DFT results

With HSE06 (relaxed in HSE06), we obtain for interstitial Cl in amorphous In-Zn oxide (In:Zn = 1:2) (at a site where it rests at charge -1 as a chloride ion, with Cl bonded to Zn at 2.30 Å, Zn at 2.43 Å, Zn at 2.46 Å, In at 2.92 Å, Fermi level at the conduction band minimum, against ½Cl2) (remark: a learned potential made the glass; not checked against measurements; one site in one model; includes a lasting rearrangement of the glass) an E$_{f}$ (q = -1) of -0.40 eV. With r2SCAN+rVV10//rev-vdW-DF2, we obtain for CH$_{2}$CHC(O)CHCHCHC on the (111) surface of nickel (remark: the same calculation in rev-vdW-DF2 missed its lab check; close to its periodic image, so may depend on the cell's size) a formation energy E$_{f}$ with respect to gaseous CH$_{4}$, H$_{2}$O and H$_{2}$ of 7.74 eV. Calculations on a vacancy of Ru in amorphous Ru70Ta30 (mean over sites) with RPBE on r2SCAN geometries (remark: not checked against measurements; a learned potential made the glass; sites were chosen for an easy hop of the host's atom) yield a vacancy formation energy with μ_Ru = E$_{bulk}$(Ru) of 1.74 eV. With r2SCAN+rVV10//rev-vdW-DF2, we obtain for NH$_{2}$* on O-precovered Mo(110), 8.0 O nm⁻² (1.12 nm² cell) (remark: the same calculation in rev-vdW-DF2 missed its lab check on clean surfaces) an energy of formation from NH$_{3}$(g) and H$_{2}$(g) of -1.11 eV and a ΔΔE_ads vs. clean surface (positive = weaker binding) of 0.19 eV. Calculations on Ru(CH3CH(CH2)CH3)Cl3 adsorbed on Al-terminated RuAl(100) with r2SCAN+rVV10//rev-vdW-DF2 (remark: the same calculation in rev-vdW-DF2 missed its lab check) yield a formation energy relative to Ru(s), CH$_{4}$(g), HCl(g) and H$_{2}$(g) of -1.69 eV. Calculations on CH$_{2}$NCH adsorbed on the Ni/Si termination of NiSi(111) with optB88-vdW//rev-vdW-DF2 (remark: the same calculation in rev-vdW-DF2 missed its lab check) yield a formation energy E$_{f}$ with respect to gaseous CH$_{4}$, NH$_{3}$ and H$_{2}$ of 1.91 eV. Calculations on a substitutional chlorine impurity (Cl_O) in low-density (4.75 g cm⁻³) amorphous InGaZnO$_{4}$ (mean over sites, Fermi level at the conduction band minimum, against ½Cl2 and ½O2) with HSE06 (relaxed in HSE06) (remark: a learned potential made the glass; not checked against measurements; some of its traps are shallow in r2SCAN, and may ionise in a larger cell) yield an E$_{f}$ (q = -1) of 1.66 eV. Calculations on H_i point defect near the interface of a-SiO$_{2}$ on a-InGaZnO$_{4}$ (6.0 Å into the amorphous InGaZnO4 from interface 2, bonded to 1 O at charge +1, bonded to 1 In + 1 Zn at charge -1, Fermi level at the VBM of amorphous InGaZnO4, against H2 molecules) with HISS (remark: one site in one model; not checked against measurements) yield an E$_{f}$ (q = +1) of -3.85 eV. With optB88-vdW//rev-vdW-DF2, we obtain for CH2CHCH adsorbed on Ir(211) (remark: the same calculation in rev-vdW-DF2 missed its lab check) an energy of formation from CH$_{4}$(g) and H$_{2}$(g) of 1.52 eV. Calculations on F at an interstitial site in amorphous In-Ga oxide (In:Ga = 3:1 at. ratio) (at a site where it rests at charge -1 as a fluoride ion, with F bonded to In at 2.20 Å, In at 2.25 Å, Fermi level at the conduction band minimum, against ½F2) with HISS (remark: a learned potential made the glass; not checked against measurements; one site in one model) yield an E$_{f}$ (q = -1) of -3.63 eV. Calculations on an O vacancy near the interface of HfO2/SiO2 on Si(001) (2.7 Å into the amorphous HfO2 from interface 2, the first interface of SiO2 with HfO2, at a site bonded to 3 Hf, Fermi level at the VBM of Si, against O2 molecules) with r2SCAN (remark: one site in one model; a lower structure may be missing; not checked against measurements) yield an E$_{f}$ (q = +2) of 5.96 eV. Calculations on H_i point defect near the interface of a-Al$_{2}$O$_{3}$ on a-InGa$_{3}$Zn$_{2}$O$_{8}$ (0.6 Å into the amorphous Al2O3 from interface 1, bonded to 1 O at charge +1, bonded to 2 O at charge -1, Fermi level at the VBM of amorphous InGa3Zn2O8, against H2 molecules) with r2SCAN (remark: one site in one model; the H stays a proton, with its electrons on the stack's own atoms; not checked against measurements) yield an E$_{f}$ (q = 0) of 2.05 eV and an E$_{f}$ (q = -1) of 2.92 eV. Calculations on one added water molecule (whole or as two hydroxyls) in amorphous In-Ga oxide (In:Ga = 1:5) (at a site beside a void where it rests at charge 0 as two hydroxyls, with O bonded to Ga at 1.85 Å, Ga at 2.17 Å, and O bonded to Ga at 1.87 Å, Ga at 1.94 Å, Fermi level at the conduction band minimum, against water vapour) with r2SCAN (remark: a learned potential made the glass; not checked against measurements, and a related check on crystals missed; without dispersion; one site in one model) yield an E$_{f}$ (q = 0) of -0.73 eV. Calculations on SiH$_{2}$Cl(ads) on Si-terminated t-MoSi$_{2}$(112) (O precoverage = 12.1 nm⁻²) (1.24 nm² cell) with r2SCAN+rVV10//rev-vdW-DF2 (remark: the same calculation in rev-vdW-DF2 missed its lab check on clean surfaces; the surface itself rearranges; the layer has a lower arrangement that the search missed; may include a further rebuilding of the surface) yield a formation energy E$_{f}$ with respect to gaseous SiH$_{4}$, HCl and H$_{2}$ of -1.10 eV. Calculations on CH$_{3}$N(ads) on CoSi$_{2}$(111) with Si termination and a precoverage of 13.5 Si/nm² (1.12 nm² cell) with optB88-vdW//rev-vdW-DF2 (remark: the same calculation in rev-vdW-DF2 missed its lab check on clean surfaces; the surface itself rearranges) yield a formation energy E$_{f}$ with respect to gaseous CH$_{4}$, NH$_{3}$ and H$_{2}$ of 0.18 eV and a ΔΔE_ads vs. clean surface (positive = weaker binding) of -0.85 eV. With optB88-vdW//rev-vdW-DF2, we obtain for Al(CH3CH(CH2)CH3)Cl adsorbed on Al-terminated θ-CuAl2(001) (remark: the same calculation in rev-vdW-DF2 missed its lab check) a formation energy relative to Al(s), CH$_{4}$(g), HCl(g) and H$_{2}$(g) of 0.00 eV. With RPBE//rev-vdW-DF2, we obtain for SiF$_{2}$N(CH$_{3}$)$_{2}$ on Ru/Si-terminated RuSi(110) (CsCl prototype) (remark: the same calculation in rev-vdW-DF2 missed its lab check) a formation energy against CH$_{4}$(g), NH$_{3}$(g), SiH$_{4}$(g), HF(g) and H$_{2}$(g) of -0.85 eV. Calculations on Nb(cyclo[CCHCHCHCH])Cp adsorbed on Si-terminated NbSi2(10-12) with rev-vdW-DF2 (remark: this method missed its lab check) yield a formation energy w.r.t. Nb(s) + CH$_{4}$(g) + H$_{2}$(g) of 9.10 eV. With DD-PBE0, we obtain for H_O (one H on an O site) in amorphous In-Ga-Zn oxide with In:Ga:Zn = 4:1:1 (mean over sites, Fermi level at the conduction band minimum, against ½O2 and ½H2) (remark: a learned potential made the glass; not checked against measurements) an E$_{f}$ (q = +1) of 3.26 eV. Calculations on O at an interstitial site in amorphous Ga-Zn oxide (Ga:Zn = 1:1 at. ratio) (at a site where it rests at charge 0 as a peroxide ion, with O bonded to Ga at 1.88 Å, Zn at 1.99 Å, and O bonded to Zn at 1.98 Å, Zn at 1.98 Å, Fermi level at the conduction band minimum, against ½O2) with DD-PBE0 (remark: a learned potential made the glass; not checked against measurements, and a related check on crystals missed; a single hole may be bound too weakly; one site in one model) yield an E$_{f}$ (q = -1) of -0.19 eV. With RPBE//rev-vdW-DF2, we obtain for CH$_{2}$CHC(O)CHCCHC on the (0001) surface of ruthenium (remark: the same calculation in rev-vdW-DF2 missed its lab check) a formation energy E$_{f}$ with respect to gaseous CH$_{4}$, H$_{2}$O and H$_{2}$ of 8.97 eV. With rev-vdW-DF2, we obtain for CH$_{2}$NC(CH$_{3}$)NC on the (0001) surface of cobalt (remark: this method missed its lab check) a formation energy E$_{f}$ with respect to gaseous CH$_{4}$, NH$_{3}$ and H$_{2}$ of 4.86 eV. Calculations on SiN adsorbed on Si-terminated NiSi2(111) with r2SCAN+rVV10//rev-vdW-DF2 (remark: the same calculation in rev-vdW-DF2 missed its lab check) yield a formation energy E$_{f}$ with respect to gaseous NH$_{3}$, SiH$_{4}$ and H$_{2}$ of 0.75 eV. With RPBE//rev-vdW-DF2, we obtain for CH$_{2}$CHCH on the (111) surface of platinum (remark: the same calculation in rev-vdW-DF2 missed its lab check) an energy of formation from CH$_{4}$(g) and H$_{2}$(g) of 3.48 eV.